{"formula": "O10 Ta3 V1", "sg": "Cm, monoclinic", "xc": "GGA-PBEsol", "unit-cell parameter a [Å]": 10.58, "cell parameter along the b axis [Å]": 5.179, "lattice parameter c [Å]": 10.15, "mass per unit volume [g/cc]": 5.128, "average distance from each atom to its closest neighbor [Å]": 1.846, "cell angle beta (conventional cell) [°]": 118.6}
{"formula": "Er3 Gd1 S5 Se1", "sg": "P21/m, monoclinic", "xc": "PBE+U", "unit-cell parameter a [Å]": 11.09, "cell parameter along the b axis [Å]": 3.970, "lattice parameter c [Å]": 11.30, "cell angle beta (conventional cell) [°]": 108.7}
{"formula": "Gd2 Ho3 Mn15", "sg": "R-3m, rhombohedral", "xc": "PBE+U", "unit-cell parameter a [Å]": 5.858, "lattice parameter c [Å]": 35.11}
{"formula": "Fe2 In7 Y3", "sg": "R-3m, rhombohedral", "xc": "GGA-PBE", "unit-cell parameter a [Å]": 5.931, "lattice parameter c [Å]": 27.45}
{"formula": "Ni3 Pd1 Si4", "sg": "Pm, monoclinic", "case": "uniaxial strain ∥ [100]: -0.5%", "xc": "GGA-PBE", "unit-cell parameter a [Å]": 5.285, "cell parameter along the b axis [Å]": 3.378, "lattice parameter c [Å]": 5.797, "mass per unit volume [g/cc]": 6.335, "average distance from each atom to its closest neighbor [Å]": 2.321, "d_min(Ni–first shell) [Å]": 2.257}
{"formula": "Hf6V8Fe8Si7", "sg": "Fm-3m", "xc": "GGA-PBE", "unit-cell parameter a [Å]": 11.81}
{"formula": "ordered Cd0.5Hg0.25Zn0.25Te", "sg": "P3m1, trigonal", "case": "P3m1-type order, 20% pairs of dissimilar atoms", "xc": "r²SCAN", "unit-cell parameter a [Å]": 4.551, "lattice parameter c [Å]": 15.01, "mass per unit volume [g/cc]": 6.176, "average distance from each atom to its closest neighbor [Å]": 2.769}
{"formula": "HfZr2TaSe8", "sg": "P2/m", "case": "-3.6% uniaxial strain along [001]", "xc": "PBE+D3(BJ)", "unit-cell parameter a [Å]": 6.349, "cell parameter along the b axis [Å]": 3.658, "lattice parameter c [Å]": 11.68, "mass per unit volume [g/cc]": 7.186, "average distance from each atom to its closest neighbor [Å]": 2.643, "d_min(Se–first shell) [Å]": 2.607}